1. H₂* + O* → OH* + H* over Ru(0001) at an O precoverage of 11.8 per nm², periodic surface cell of 1.02 square nanometres: r2SCAN+rVV10//rev-vdW-DF2 (remark: the same calculation in rev-vdW-DF2 missed its lab check on clean surfaces' barriers; a stray imaginary mode, so a lower structure may lie near) activation barrier from the separately adsorbed reactants 0.74 eV